| crystal | symmetry | system | method | result |
|---|---|---|---|---|
| C14 Laves phase ScTc2 | P63/mmc | spin-orbit: if heavy | r2SCAN | α²F-weighted log-average phonon energy from r2SCAN, including any correction for SOC 12.1 meV; London magnetic penetration depth of the defect-free crystal 73 nm; intrinsic coherence length ξ_0 (r²SCAN, SOC-corrected where applicable) 7 nm; relative width of the superconducting gap distribution on the Fermi surface in r2SCAN, with any spin-orbit coupling correction 48 %; λ_ep⟨(ħω)²⟩ in r²SCAN, including any correction for spin–orbit coupling 434 meV² |
| ScZrTc4 | P63mc, No. 186 | spin-orbit: if heavy | r2SCAN | α²F-weighted log-average phonon energy from r2SCAN, including any correction for SOC 14.8 meV; clean-limit London penetration depth (r2SCAN, with any spin-orbit correction) 76 nm; intrinsic coherence length ξ_0 (r²SCAN, SOC-corrected where applicable) 13 nm; relative width of the superconducting gap distribution on the Fermi surface in r2SCAN, with any spin-orbit coupling correction 28 %; λ_ep⟨(ħω)²⟩ in r²SCAN, including any correction for spin–orbit coupling 361 meV²; B_c(0 K) 247 mT |
| LiBe6 | R-3, No. 148 | spin-orbit: if heavy | r2SCAN | α²F-weighted log-average phonon energy from r2SCAN, including any correction for SOC 41.8 meV; clean-limit London penetration depth (r2SCAN, with any spin-orbit correction) 32 nm; intrinsic coherence length ξ_0 (r²SCAN, SOC-corrected where applicable) 2233 nm; λ_ep⟨(ħω)²⟩ in r²SCAN, including any correction for spin–orbit coupling 1105 meV² |
| Ba9O8 | I4/mmm | spin-orbit: if heavy | r2SCAN | α²F-weighted log-average phonon energy from r2SCAN, including any correction for SOC 16.3 meV; λ_ep⟨(ħω)²⟩ in r²SCAN, including any correction for spin–orbit coupling 118 meV² |
| YNb5C6 | C2/m, No. 12 | spin-orbit: if heavy | r2SCAN | α²F-weighted log-average phonon energy from r2SCAN, including any correction for SOC 23.5 meV; clean-limit London penetration depth (r2SCAN, with any spin-orbit correction) 54 nm; intrinsic coherence length ξ_0 (r²SCAN, SOC-corrected where applicable) 36 nm; relative width of the superconducting gap distribution on the Fermi surface in r2SCAN, with any spin-orbit coupling correction 20 %; λ_ep⟨(ħω)²⟩ in r²SCAN, including any correction for spin–orbit coupling 1233 meV² |
| Mg7B10O2 | R-3m, No. 166 | spin-orbit: if heavy | r2SCAN | α²F-weighted log-average phonon energy from r2SCAN, including any correction for SOC 62.4 meV; clean-limit London penetration depth (r2SCAN, with any spin-orbit correction) 56 nm; intrinsic coherence length ξ_0 (r²SCAN, SOC-corrected where applicable) 46 nm; relative width of the superconducting gap distribution on the Fermi surface in r2SCAN, with any spin-orbit coupling correction 173 %; λ_ep⟨(ħω)²⟩ in r²SCAN, including any correction for spin–orbit coupling 2907 meV² |
| Na5B6C6 | P-31m, No. 162 | spin-orbit: if heavy | r2SCAN | α²F-weighted log-average phonon energy from r2SCAN, including any correction for SOC 57.4 meV; clean-limit London penetration depth (r2SCAN, with any spin-orbit correction) 84 nm; intrinsic coherence length ξ_0 (r²SCAN, SOC-corrected where applicable) 6 nm; relative width of the superconducting gap distribution on the Fermi surface in r2SCAN, with any spin-orbit coupling correction 147 %; λ_ep⟨(ħω)²⟩ in r²SCAN, including any correction for spin–orbit coupling 5188 meV² |
| zirconium monoarsenide | Fm-3m, No. 225 | spin-orbit: if heavy | r2SCAN | α²F-weighted log-average phonon energy from r2SCAN, including any correction for SOC 12.5 meV; clean-limit London penetration depth (r2SCAN, with any spin-orbit correction) 45 nm; intrinsic coherence length ξ_0 (r²SCAN, SOC-corrected where applicable) 72 nm; relative width of the superconducting gap distribution on the Fermi surface in r2SCAN, with any spin-orbit coupling correction 68 %; λ_ep⟨(ħω)²⟩ in r²SCAN, including any correction for spin–orbit coupling 196 meV²; depairing critical current density in the clean limit 70 MA/cm² |
| Sc2CuSi3 | P-6m2, No. 187 | spin-orbit: if heavy | r2SCAN | α²F-weighted log-average phonon energy from r2SCAN, including any correction for SOC 22.7 meV; clean-limit London penetration depth (r2SCAN, with any spin-orbit correction) 49 nm; intrinsic coherence length ξ_0 (r²SCAN, SOC-corrected where applicable) 1688 nm; λ_ep⟨(ħω)²⟩ in r²SCAN, including any correction for spin–orbit coupling 326 meV² |
| Ti5O9 | C2/m | spin-orbit: if heavy | r2SCAN | α²F-weighted log-average phonon energy from r2SCAN, including any correction for SOC 26.8 meV; clean-limit London penetration depth (r2SCAN, with any spin-orbit correction) 96 nm; intrinsic coherence length ξ_0 (r²SCAN, SOC-corrected where applicable) 67 nm; relative width of the superconducting gap distribution on the Fermi surface in r2SCAN, with any spin-orbit coupling correction 93 %; λ_ep⟨(ħω)²⟩ in r²SCAN, including any correction for spin–orbit coupling 797 meV² |
| Ni2GaGe | Fm-3m, No. 225 | spin-orbit: if heavy | r2SCAN | α²F-weighted log-average phonon energy from r2SCAN, including any correction for SOC 10.2 meV; clean-limit London penetration depth (r2SCAN, with any spin-orbit correction) 42 nm; intrinsic coherence length ξ_0 (r²SCAN, SOC-corrected where applicable) 124 nm; relative width of the superconducting gap distribution on the Fermi surface in r2SCAN, with any spin-orbit coupling correction 43 %; λ_ep⟨(ħω)²⟩ in r²SCAN, including any correction for spin–orbit coupling 133 meV² |
| YTc3Si2 | Cmcm, No. 63 | spin-orbit: if heavy | r2SCAN | α²F-weighted log-average phonon energy from r2SCAN, including any correction for SOC 18.0 meV; clean-limit London penetration depth (r2SCAN, with any spin-orbit correction) 66 nm; intrinsic coherence length ξ_0 (r²SCAN, SOC-corrected where applicable) 151 nm; relative width of the superconducting gap distribution on the Fermi surface in r2SCAN, with any spin-orbit coupling correction 118 %; λ_ep⟨(ħω)²⟩ in r²SCAN, including any correction for spin–orbit coupling 276 meV²; B_c(0 K) 26 mT |
| Nb3VB8 | P6/mmm | spin-orbit: if heavy | r2SCAN | α²F-weighted log-average phonon energy from r2SCAN, including any correction for SOC 32.4 meV; clean-limit London penetration depth (r2SCAN, with any spin-orbit correction) 36 nm; intrinsic coherence length ξ_0 (r²SCAN, SOC-corrected where applicable) 59 nm; relative width of the superconducting gap distribution on the Fermi surface in r2SCAN, with any spin-orbit coupling correction 54 %; λ_ep⟨(ħω)²⟩ in r²SCAN, including any correction for spin–orbit coupling 1409 meV² |
| scandium monoboride | R-3m, No. 166 | spin-orbit: if heavy | r2SCAN | α²F-weighted log-average phonon energy from r2SCAN, including any correction for SOC 37.4 meV; λ_ep⟨(ħω)²⟩ in r²SCAN, including any correction for spin–orbit coupling 658 meV² |
| Ti3Rh3SiP2 | P-62m | spin-orbit: if heavy | r2SCAN | α²F-weighted log-average phonon energy from r2SCAN, including any correction for SOC 20.6 meV; clean-limit London penetration depth (r2SCAN, with any spin-orbit correction) 163 nm; intrinsic coherence length ξ_0 (r²SCAN, SOC-corrected where applicable) 19 nm; relative width of the superconducting gap distribution on the Fermi surface in r2SCAN, with any spin-orbit coupling correction 22 %; λ_ep⟨(ħω)²⟩ in r²SCAN, including any correction for spin–orbit coupling 444 meV² |
| Sr2Rh | I4/m, No. 87 | spin-orbit: if heavy | r2SCAN | α²F-weighted log-average phonon energy from r2SCAN, including any correction for SOC 8.9 meV; λ_ep⟨(ħω)²⟩ in r²SCAN, including any correction for spin–orbit coupling 24 meV² |